Calculations on an In atom (neighbours O at 2.01, 2.10 and 2.15 Å; H at 1.78 Å; nearest metal Ga at 3.17 Å; 1.78 Å from the defect) at an O vacancy holding two H (charge 0; as two H on metals; the missing O was bonded to 3 In and 1 Zn; nearest metals In at 2.1 Å, In at 2.3 Å, Zn at 2.3 Å, In at 2.4 Å and Zn at 2.9 Å) in InGaZnO4 (amorphous) with r²SCAN (remark: not checked against measurements; a learned potential made the glass; includes a lasting rearrangement of the glass; with the core hole its sign may differ) yield an initial-state In 1s binding-energy shift (relative to its element's mean in the defect-free film) of 0.30 eV and an initial-state In 1s binding-energy shift (relative to the same atom without the defect) of 0.38 eV.